First-principles data

We ran r2SCAN+rVV10 on the etch step (*Si)SiF3 + Cl(g) → *Si• + SiClF3(g) (Cl• breaking the last Si-Si back bond; once the site has reacted with 2 F2) on Si(100)-(2×1), with one F on each dimer atom (1.18 nm² cell) and found that its zero-point correction to the activation barrier (from the adsorbed state) is -0.01 eV.